First-principles data

r2SCAN gives an O atom (bonded to 2 In and 1 Zn; 2.80 Å from the defect) at an O vacancy holding one H (charge -1; as H on metal; the missing O was bonded to 1 In, 1 Ga and 2 Zn; nearest metals Ga at 1.9 Å, Zn at 2.4 Å, Zn at 2.5 Å, In at 2.9 Å and Ga at 3.4 Å) in amorphous InGaZnO4 (cooled at 270 K/ps) (remark: such values missed their lab check; a learned potential made the glass; it may ionize in a larger cell; metals trap two of the electrons, and in HSE06 such forms are almost never as stable as charge +1) a NQCC C_Q for ¹⁷O of 5.48 MHz and a quadrupolar asymmetry parameter η$_{Q}$ of 0.33.